DFT results

Q: What does DFT-r2SCAN give for In₂Au₂Ni [P3̄m1]?
A: The E_f is -0.08 eV per atom.

Task: estimate the DFT (LDA) result for Hf₂SC MAX phase [P6₃/mmc].
Answer: density of states within about 0.2 eV of the Fermi energy 0.166 states/eV per atom

Task: estimate the LAK result for Sc₂Sr₃O₇ [I4/mmm].
Answer: E_f -3.06 eV per atom

Task: estimate the rMS-RPBEl result for SnSc₄Se₃ [Cmmm].
Answer: density of states within about 0.2 eV of the Fermi energy 0.438 states/eV per atom